Calculated properties

crystal	symmetry	system	lab value	theory	result
Br1 Mg1 O6 Tl1	P-31c, #163	-	-	r2SCAN-L	density of states within about 0.4 eV of the Fermi energy 0.396 states/eV per atom; total-energy difference E − E(ordered P312) -16.32 meV/atom
Al6 Co5 Pt1	Cmmm, #65	-	-	SCAN+rVV10	density of states within about 0.4 eV of the Fermi energy 0.376 states/eV per atom; spin polarization around the Fermi energy 37.09 %; highest spin moment of any atom 0.863 Bohr magnetons
Au7 Ta5	C2/m, #12	in the V5Au7 lattice	-	PBEsol+SOC	density of states within about 0.4 eV of the Fermi energy 0.698 states/eV per atom
Pb1 Pd6 Sn1 Zn4	C2/m, #12	in the Mg4Pd6SnPb lattice	-	HSE06	density of states within about 0.4 eV of the Fermi energy 0.319 states/eV per atom
Ba1 Bi4 Br2 O6	I4/mmm, #139	-	-	r2SCAN+D3(BJ)	density of states within about 0.4 eV of the Fermi energy 0.155 states/eV per atom; G_VRH 28.02 GPa; E_Hill 69.49 GPa; elastic constant C11 115.8 GPa; elastic constant C12 69.31 GPa; elastic constant C13 22.24 GPa
Bi1 P2 Y3	P-3m1, #164	P = 2 GPa	-	MVS	density of states within about 0.4 eV of the Fermi energy 0.195 states/eV per atom
Nb2 Si10 Ta1 V2	I4/mmm, #139	P = 5 GPa	-	LDA	density of states within about 0.4 eV of the Fermi energy 0.376 states/eV per atom
Y4Hf2As5P	Cm	-2.4% uniaxial strain along [010]	-	BEEF-vdW	density of states within about 0.4 eV of the Fermi energy 0.289 states/eV per atom
Hf1 S8 Sn1 V2	P2/m, #10	in the TiV2SnS8 lattice	-	rVV10	density of states within about 0.4 eV of the Fermi energy 0.508 states/eV per atom; spin polarization around the Fermi energy 65.51 %; G_VRH 27.55 GPa; E_Hill 69.97 GPa; highest spin moment of any atom 1.049 Bohr magnetons; Poisson's ratio from the Hill-averaged bulk and shear moduli 0.270
ZrTiMo2Si2	Pmn21	on the lattice of HfZrMo2Si2	-	HSE06	density of states within about 0.4 eV of the Fermi energy 0.370 states/eV per atom
Pd2 Se3 Te1	Pc, #7	under biaxial strain of +1.5% in the (010) plane	-	r2SCAN	density of states within about 0.4 eV of the Fermi energy 0.557 states/eV per atom
In3 Sb2 Sc3 Te4	P-1, #2	-	-	PBEsol	density of states within about 0.4 eV of the Fermi energy 0.348 states/eV per atom
Fe1 P1 Ta1	Pnma, #62	-	-	LAK	density of states within about 0.4 eV of the Fermi energy 0.326 states/eV per atom
Ir3 O8 Si1	Immm, #71	-	-	PBEsol	density of states within about 0.4 eV of the Fermi energy 0.395 states/eV per atom
pyrite-type MnTe2	Pa-3, #205	-	ordered moment 5 μB (cubic, for Mn, 4.2 K)	LDA (VWN)	density of states within about 0.4 eV of the Fermi energy 0.866 states/eV per atom; highest spin moment of any atom 4.026 Bohr magnetons
Bi1 In1 Se2	C2/m, #12	-	-	r2SCAN	density of states within about 0.4 eV of the Fermi energy 0.056 states/eV per atom
S2 Se5 Te1 Zr4	P3m1, #156	under biaxial strain of -1% in the (0001) plane	-	HSE06+D3(BJ)	density of states within about 0.4 eV of the Fermi energy 0.151 states/eV per atom
In3 N2 Sb1	P31m, #157	-1% axial strain in the [0001] direction	-	HSE06	density of states within about 0.4 eV of the Fermi energy 0.150 states/eV per atom
Cu15 Pt1	P-6m2, #187	-	-	PBEsol+SOC	density of states within about 0.4 eV of the Fermi energy 0.359 states/eV per atom
Hf3Mo4N7	C2/m	-	-	PBEsol	density of states within about 0.4 eV of the Fermi energy 0.465 states/eV per atom
Mo1 Nb1 S8 Ti2	Pmm2, #25	-	-	HSE06	density of states within about 0.4 eV of the Fermi energy 0.166 states/eV per atom
Nb1 S2	P63/mmc, #194	-	-	r2SCAN+rVV10	density of states within about 0.4 eV of the Fermi energy 0.578 states/eV per atom
Cr1 La1 O4	I41/a, #88	collinear AFM, moments changing sign from one (001) plane to the next	-	PBEsol+SOC	density of states within about 0.4 eV of the Fermi energy 0.414 states/eV per atom; highest spin moment of any atom 0.865 Bohr magnetons; highest atom-resolved orbital moment mL in absolute value 0.008 Bohr magnetons
In4CuO7	C2/m	at 8 GPa	-	r2SCAN+SOC	density of states within about 0.4 eV of the Fermi energy 0.064 states/eV per atom